Simulation summary

cubic zirconium indium carbide (Zr₃InC) (Pm3̄m) | r2SCAN meta-GGA | crystallographic density D_x 6.98 g/cc | E_coh 6.06 eV atom⁻¹ | density of states at the Fermi level 0.453 per eV per atom
monoclinic dysprosium cobalt silicide (Dy₂CoSi₂) (C2/m) | r2SCAN meta-GGA | crystallographic density D_x 7.80 g/cc | decomposition energy ΔE_d (compound minus competing phases) 24 meV per atom | density of states at the Fermi level 0.53 per eV per atom
CeCuGe2 (Cmcm) | r2SCAN meta-GGA | crystallographic density D_x 7.42 g/cc | decomposition energy ΔE_d (compound minus competing phases) -7 meV per atom | E_coh 4.53 eV atom⁻¹ | density of states at the Fermi level 0.35 per eV per atom
trigonal CdAl₂Sb₂Te (P3m1) | r²SCAN+rVV10 | crystallographic density D_x 4.84 g/cc | decomposition energy ΔE_d (compound minus competing phases) 14 meV per atom | E_coh 3.12 eV atom⁻¹